Calculated properties

Compound, Space group, Theory, Remark, Net moment [μB/atom]
Tc(NH3)2O(OH)2, C2, r2SCAN+rVV10, -, 0.00
MoGa2B, Pmmm, r2SCAN, -, 0.00
WCu3, Fm-3m, r2SCAN, -, 0.00
Y3Cu4, R-3, r2SCAN, -, 0.00
Ta7C, P63/mmc, r2SCAN, -, 0.00
W5O12, P213, r2SCAN+U, -, 0.00
HfMoO4, P21/c, r2SCAN+U, the magnetic order is undecided, 0.33
Co2Zr2TaN5, C2/m, r2SCAN, -, 0.00